DFT results

Compound	Symmetry	Theory	Interband ε2 at 0.5 eV	Interband ε2 at 0.75 eV	Interband ε2 at 1 eV	Interband ε2 at 1.25 eV	Interband ε2 at 1.5 eV	Interband ε2 at 2 eV
tetragonal BaPd4Ga4	I4/m	DFT-r2SCAN	67	61	41	25	17	13